wurtzite zinc telluride in P6<sub>3</sub>mc, hexagonal (-1% uniaxial strain along [0001]) was studied in DFT (PBEsol), where its strain energy E<sub>s</sub> equals 1.011 meV atom⁻¹.

CsBa<sub>2</sub>PCl<sub>2</sub> in P-6m2, hexagonal was studied in DFT-LDA, where its ΔE<sub>f</sub> equals -1.82 eV atom⁻¹.

Within PET-OMAD-S (machine-learned potential), Ta<sub>5</sub>NbRu<sub>6</sub> in C2/m, monoclinic is found to have a B<sub>0</sub> of 247 GPa.

Within DFT (PBE), BaFCl in F-43m, cubic (at 4 GPa) is found to have a minimum optical phonon frequency ω<sub>min</sub> at the Γ point (imaginary modes negative) of 122.4 cm^-1.

tin monoxide in Fm-3m, cubic was studied in rev-vdW-DF2, where its energy difference ΔE with respect to Cmce (form 1) equals 308.4 meV atom⁻¹.

Nb3AsP2 in C2 (+0.8% biaxial strain in the (100) plane) was studied in DFT (PBEsol), where its strain energy E<sub>s</sub> equals 2.355 meV atom⁻¹ and its mean in-plane stress σ<sub>∥</sub> (positive = tensile) equals 2.849 GPa.

Within DFT (PBE), a sheet of CrNbTe4 is found to have a magnetic moment per atom of 0.41 Bohr magnetons per atom.

AgFeS<sub>2</sub>O<sub>8</sub> in C2/m, monoclinic was studied in DFT (PBEsol), where its ρ equals 3.852 g cm⁻³, its mean nearest-neighbor separation equals 1.582 Å, its a equals 8.147 Å, its lattice parameter b equals 5.211 Å, its c equals 7.232 Å and its interaxial angle β in the conventional cell equals 92.34 deg.

Within DFT (PBEsol), Y<sub>2</sub>Mn<sub>2</sub>S<sub>7</sub> in Fd-3m, cubic (spins alternating (001) planes) is found to have a mean density of states in a window of roughly ±0.4 eV centred on E<sub>F</sub> of 0.263 states/eV per atom, a largest local magnetic moment (spin contribution) of 2.819 μ_B and an E − E<sub>FM</sub> (FM-initialized reference) of -25.20 meV per Mn atom.

TaWS<sub>3</sub>Se in P3m1, trigonal (-1% biaxial strain in the (0001) plane) was studied in DFT-LDA, where its mean density of states in a window of roughly ±0.2 eV centred on E<sub>F</sub> equals 0.438 states/eV per atom.

Within DFT (PBEsol), berlinite (AlPO4) in P3221 (-3% uniaxial strain along [11-20]) is found to have an a of 4.972 Å, a c of 11.06 Å, a ρ of 2.615 g cm⁻³, a mean nearest-neighbor separation of 1.569 Å, a shortest center-to-vertex distance in the P coordination polyhedron of 1.532 Å and a distance from P to its farthest first-shell neighbor of 1.537 Å. When unstrained AlPO4 (C8, quartz type, P3121) is measured, a = 4.92, c = 10.91 Å (form stable below 800 C). When unstrained AlPO4 (berlinite, P3121) is measured, the density is 2.62 g/cm³ (298 K).

cubic boron nitride was studied in TPSS (remark: doubtful: it includes the strain energy of another functional's geometry), where its E − E(P63/mmc) equals 54.76 meV atom⁻¹.